Computed values

| Compound | Space group | System | Theory | Result |
|---|---|---|---|---|
| M-type LuTaO4 | - | (010) surface plane, 10.9 Å thick | DFT (PBE) | mean distance to the nearest neighbour 1.930 Å; distance between the film's outermost nuclei 10.11 Å; shortest distance between two atoms 1.859 Å |
| Cs2NaFeF6 | No. 225 | (110) surface plane, 9.2 Å thick | DFT (PBEsol) | mean distance to the nearest neighbour 2.185 Å; distance between the film's outermost nuclei 8.732 Å; shortest distance between two atoms 1.884 Å |
| NbMo | - | (100)-oriented film, t ≈ 8 Å, outermost Mo atoms replaced with Ta | DFT (PBE) | mean distance to the nearest neighbour 2.709 Å; height between the outermost atoms 6.211 Å; distance from a replaced site to the nearest atom of the rest of the film 2.681 Å |
| Ca2Au2Pb | No. 127 | (100) surface plane, 7.8 Å thick | DFT (LDA) | mean distance to the nearest neighbour 2.902 Å; distance between the film's outermost nuclei 6.202 Å; shortest distance between two atoms 2.826 Å |
| KSrCO3F | No. 187 | (11-20) surface plane, 10.5 Å thick | DFT (r2SCAN) | mean distance to the nearest neighbour 1.822 Å; distance between the film's outermost nuclei 9.954 Å; shortest distance between two atoms 1.261 Å |
| Nb3VC2 | No. 156 | (11-20) surface plane, 9.3 Å thick | DFT (PBE) | mean distance to the nearest neighbour 2.085 Å; distance between the film's outermost nuclei 7.716 Å; shortest distance between two atoms 1.957 Å |
| MgSiO3 | C2/m | (001) surface, 16.7 Å film | DFT (PBE) | mean distance to the nearest neighbour 1.707 Å; distance between the film's outermost nuclei 15.52 Å; shortest distance between two atoms 1.596 Å |
| MnZnOS | No. 156 | (11-20) surface plane, 5.5 Å thick | DFT (PBE) | mean distance to the nearest neighbour 2.036 Å; distance between the film's outermost nuclei 4.223 Å; shortest distance between two atoms 1.899 Å |